monoclinic hafnium dioxide [P2_1/c, monoclinic], Sr-Ta pair (Sr_Hf–Ta_Hf), ground-state structure at each charge state q
functional: HSE06
remark: the supercell may bias an open shell's anisotropy; not checked against measurements
slope of the formation energy with tensile biaxial strain in the (001) plane (charge -2, Fermi level at the valence band top): -288 meV/%
slope of the formation energy with tensile strain under uniaxial stress along [100] (charge -2, Fermi level at the valence band top): -151 meV/%